1. BiIn₂S₄ [P4/nnc, #126]: r2SCAN+rVV10 modulus of rigidity (G) 15.1 GPa, modulus of elasticity 37.1 GPa, Poisson's ratio 0.23, crystal density 4.98 g/cm^3, incompressibility K 21.6 GPa, Ranganathan–Ostoja-Starzewski anisotropy index 1.8
2. ordered Cu₃Ga₀.₅Al₀.₅ [Pmm2, #25]: r2SCAN meta-GGA modulus of rigidity (G) 50.3 GPa, modulus of elasticity 136 GPa, Poisson's ratio 0.35, crystal density 8.21 g/cm^3, incompressibility K 151 GPa, Ranganathan–Ostoja-Starzewski anisotropy index 0.63
3. NbMnNi₄ [C2/m, #12]: r2SCAN meta-GGA modulus of rigidity (G) 74.5 GPa, modulus of elasticity 198 GPa, Poisson's ratio 0.33, crystal density 8.75 g/cm^3, incompressibility K 190 GPa, Ranganathan–Ostoja-Starzewski anisotropy index 1.8
4. Ti₄Cu₃Au [P4mm, #99]: r2SCAN meta-GGA modulus of rigidity (G) 64.2 GPa, modulus of elasticity 168 GPa, Poisson's ratio 0.31, crystal density 8.10 g/cm^3, incompressibility K 148 GPa, Ranganathan–Ostoja-Starzewski anisotropy index 0.84
5. Sr4As2Se [Fd-3m]: r2SCAN+rVV10 modulus of rigidity (G) 8.8 GPa, modulus of elasticity 24.2 GPa, Poisson's ratio 0.38, crystal density 3.57 g/cm^3, incompressibility K 32.6 GPa, Ranganathan–Ostoja-Starzewski anisotropy index 1.0
6. Ti₃NiIr₂InAl₂ [Amm2, #38]: r2SCAN meta-GGA modulus of rigidity (G) 88.9 GPa, modulus of elasticity 228 GPa, Poisson's ratio 0.28, crystal density 9.11 g/cm^3, incompressibility K 175 GPa, Ranganathan–Ostoja-Starzewski anisotropy index 0.09
7. BaV2F12 [C2]: r2SCAN+rVV10 modulus of rigidity (G) 6.1 GPa, modulus of elasticity 16.9 GPa, Poisson's ratio 0.37, crystal density 3.69 g/cm^3, incompressibility K 22.0 GPa, Ranganathan–Ostoja-Starzewski anisotropy index 14
8. pyrite-type OsTe₂: r2SCAN meta-GGA modulus of rigidity (G) 98.2 GPa, modulus of elasticity 239 GPa, Poisson's ratio 0.22, crystal density 11.1 g/cm^3, incompressibility K 140 GPa, Ranganathan–Ostoja-Starzewski anisotropy index 0.17